DFT results

Q: What does PBE0-D3(BJ) give for gaseous Ta(GeH3)Cl4?
A: The Ta-Ge distance (centre to ligand) is 2.676 Å, the shortest Ta-Cl distance (centre to ligand) is 2.263 Å, the longest Ta-Cl distance (centre to ligand) is 2.293 Å, the intrinsic atomic orbital charge on the central Ta is 1.16 e and the Bader charge on the central Ta is 2.22 e.